Computed values

formula	system	method	d_min(O_ads···Mo_surf), nonbonded [angstrom]	largest O-O bond length change upon adsorption [angstrom]
O₂ precursor or reactant on an unpassivated α-MoO₃(010) surface	coverage 0.77 per nm², intact	r²SCAN+rVV10	3.67	-0.001